TiTaGe₂Si₂ (F222) / DFT-r2SCAN / bulk elastic modulus: 156 GPa
CoPt4Cu3 (I4/mmm) / DFT-PBEsol / bulk elastic modulus: 231 GPa
CsInSe2 (C2/c) / DFT-r2SCAN / bulk elastic modulus: 12 GPa
Ta2V2CrRh (P-1) / PET-OMat-S (machine-learned potential) / bulk elastic modulus: 208 GPa
Hf₂CAs (P6₃/mmc), on the lattice of Hf2CSb / SevenNet-0 (machine-learned potential) / bulk elastic modulus: 93 GPa
Sc₄TiCd₅ (P4/mmm) / DFT-PBEsol / bulk elastic modulus: 80 GPa
CsLiHgTe2 (I-4m2) / AM05 / bulk elastic modulus: 21 GPa
Ba2Pd6SiAs (R-3m) / DFT-HSE06 / bulk elastic modulus: 89 GPa
Nb₆AlPb (Pm3̄) / PET-MAD-S 1.6 (machine-learned potential) / bulk elastic modulus: 135 GPa
Ag₃GaTe₄ (I4̄2m) / DFT-PBEsol / bulk elastic modulus: 51 GPa
Pu₂Pt₂Ge (P4/mbm) / DFT-PBEsol (remark: not the ground state) / bulk elastic modulus: 121 GPa
Hf3TiBi2As2 (P3m1) / DFT-r2SCAN / bulk elastic modulus: 110 GPa
AgBi₂Sb (Pmmm) / MACE-MPA-0 (machine-learned potential) / bulk elastic modulus: 54 GPa
SrCu₃Si₄O₁₂ (Im3̄) / DFT-PBEsol (remark: doubtful: two programs disagree under PBEsol) / bulk elastic modulus: 256 GPa
antifluorite K₂O / DFT-PBEsol / bulk elastic modulus: 31 GPa
Li₂PtAl (F4̄3m) / DFT (LDA) / bulk elastic modulus: 99 GPa
Hf₃Ta₃GeSi₂ (P6̄2m) / PET-OMat-S (machine-learned potential) / bulk elastic modulus: 167 GPa
NaLi2AcBi2 (P-3m1), on the lattice of NaLi2AcSb2 / PET-OMat-S (machine-learned potential) / bulk elastic modulus: 41 GPa
In₂Au₄SbBi (Fmmm) / PET-OMat-S (machine-learned potential) (remark: doubtful: it relaxed to a cell whose proportions differ from the given one's by over 8%) / bulk elastic modulus: 60 GPa
MgP₂O₆ (P3̄1m), on the lattice of MgAs2O6 / DFT-HSE06 / bulk elastic modulus: 95 GPa
Co2In2SnSb (R3m) / DFT-PBEsol / bulk elastic modulus: 102 GPa
NbIr₃Ga₂ (P4/mmm), at 5 GPa / DFT-r2SCAN / bulk elastic modulus: 286 GPa
C10H10Au2Cl2N2S2 (P-1) / rVV10 / bulk elastic modulus: 14 GPa
Co₃Si (Pm3̄m) / DFT-r2SCAN / bulk elastic modulus: 165 GPa